DFT results

Within DFT-PBEsol, the O interstitial (O_i) in tetragonal NiCoSi4 (space group P4/mmm) is found to have a single-atom oxygen binding energy in the host of 0.85 eV, a relaxation volume of one O interstitial of 11.9 Å^3 and a change in total magnetization of the cell upon insertion of one O atom of 0.00 μB.

Interstitial O in ScHf4N5 (space group R-3m) was studied in DFT-PBEsol, where its single-atom oxygen binding energy in the host equals 0.47 eV, its relaxation volume of one O interstitial equals 11.6 Å^3 and its change in total magnetization of the cell upon insertion of one O atom equals 0.00 μB.

Within DFT (r2SCAN), interstitial O in monoclinic Ga2S3 (space group Cc) is found to have a single-atom oxygen binding energy in the host of 0.41 eV, a relaxation volume of one O interstitial of 15.5 Å^3 and a change in total magnetization of the cell upon insertion of one O atom of 0.00 μB.

Within DFT (r2SCAN), the O interstitial (O_i) in orthorhombic HfAs2 (space group Pnma) is found to have a single-atom oxygen binding energy in the host of 1.54 eV and a relaxation volume of one O interstitial of 12.2 Å^3.

Interstitial O in HgSb2 (space group P-3m1) was studied in DFT (r2SCAN), where its single-atom oxygen binding energy in the host equals 1.14 eV, its relaxation volume of one O interstitial equals 20.9 Å^3 and its change in total magnetization of the cell upon insertion of one O atom equals 0.00 μB.

The O interstitial (O_i) in orthorhombic Zr2HfN (space group Cmc21) was studied in DFT (r2SCAN), where its single-atom oxygen binding energy in the host equals 5.85 eV, its relaxation volume of one O interstitial equals -0.7 Å^3 and its change in total magnetization of the cell upon insertion of one O atom equals 0.00 μB.

Interstitial O in Sc3SbTe3 (space group I4132) was studied in r²SCAN+rVV10, where its single-atom oxygen binding energy in the host equals 2.62 eV, its relaxation volume of one O interstitial equals 14.4 Å^3 and its change in total magnetization of the cell upon insertion of one O atom equals 0.00 μB.

Within DFT (r2SCAN), interstitial O in Pd5Al2Si (space group Pbam) is found to have a single-atom oxygen binding energy in the host of 1.35 eV, a relaxation volume of one O interstitial of 11.4 Å^3 and a change in total magnetization of the cell upon insertion of one O atom of 0.00 μB.